{"formula": "PtPd3Ni4", "sg": "I4/mmm, tetragonal", "xc": "TM", "total magnetic moment per atom [Bohr magnetons per atom]": 0.55}
{"formula": "C4Te6", "sg": "P2_1/c, monoclinic", "case": "pressurized to 2 GPa", "xc": "r2SCAN0", "remark": "doubtful", "theoretical electronic band gap [eV]": 1.40}
{"formula": "C6H2Cl2O4", "sg": "P2_1/c, monoclinic", "xc": "r2SCAN+D3(BJ)", "remark": "doubtful: it includes the strain energy of another functional's geometry", "E_form [eV per atom]": -0.55}
{"formula": "ordered W0.75Mo0.25O3", "sg": "Pmmm, orthorhombic", "case": "+1.6% equibiaxial strain in (010)", "xc": "r2SCAN+rVV10", "remark": "doubtful", "directionally averaged hole effective mass (harmonic mean) [m₀]": 1.735}
{"formula": "AgHF2 (silver bifluoride)", "sg": "P6_3/mmc, hexagonal", "xc": "HSE06", "mass per unit volume [g/cc]": 4.149, "average distance from each atom to its closest neighbor [angstrom]": 1.475, "lattice constant a [angstrom]": 3.817, "unit-cell parameter c [angstrom]": 9.320, "average Ag-site bond length (6 nearest neighbors) [angstrom]": 2.509}
{"formula": "delafossite silver indium oxide", "sg": "R-3m, rhombohedral", "xc": "GAM", "directionally averaged hole effective mass (harmonic mean) [m₀]": 1.833}
{"formula": "Ti2VSi3", "sg": "Amm2, orthorhombic", "case": "-1% equibiaxial strain in (010)", "xc": "LDA", "density of states N(E) averaged over approximately EF ± 0.2 eV [states/eV per atom]": 0.653, "E_strain [meV/atom]": 1.915, "⟨σ∥⟩ (tension positive) [GPa]": -2.279}
{"formula": "Ru2Ni3Al3Si2", "sg": "Amm2, orthorhombic", "xc": "LDA", "density of states N(E) averaged over approximately EF ± 0.2 eV [states/eV per atom]": 0.299}
{"formula": "BeAu2GeO4", "sg": "I-4, tetragonal", "xc": "HSE06", "mean atomic volume [A^3/atom]": 12.0}
{"formula": "Pb2Hg3SnS6", "sg": "P3m1, trigonal", "xc": "PET-OMat-S (machine-learned potential)", "E_form [eV per atom]": -0.23}
{"formula": "Ba6MgHg", "sg": "I4/mmm", "xc": "HSE03", "elastic modulus C33 [GPa]": 16.08, "elastic modulus C44 [GPa]": 8.50, "Poisson's ratio (Voigt–Reuss–Hill average)": 0.217, "vL (polycrystal) [km/s]": 2.287, "polycrystalline transverse sound velocity [km/s]": 1.375, "Debye temperature from elastic constants [K]": 120.2}
{"formula": "Ta2Co", "sg": "I4/mcm, tetragonal", "case": "+0.8% [001] uniaxial strain", "xc": "r²SCAN", "mean transverse strain ε_trans [%]": -0.220}
{"formula": "Nb2Pt3S6Se4", "sg": "P3m1", "xc": "r2SCAN+D3(BJ)", "mean atomic volume [A^3/atom]": 20.2}
{"formula": "WMoSSe3", "sg": "P2_1/m, monoclinic", "case": "pressurized to 1.5 GPa", "xc": "vdW-DF2", "mean atomic volume [A^3/atom]": 22.1}
{"formula": "PdAu4Ag3", "sg": "I4/mmm", "case": "+2.4% biaxial strain in the (001) plane, other dimensions held", "xc": "PBEsol+DMFT", "largest lasting magnetic moment of any d shell in the paramagnetic regime [μB]": 0.006, "largest equal-time local magnetic moment of any d shell [μB]": 0.590, "m*/m_band": 1.006}
{"formula": "Co3Ni8", "sg": "C2/m", "xc": "PBEsol", "E_form [eV per atom]": 0.00}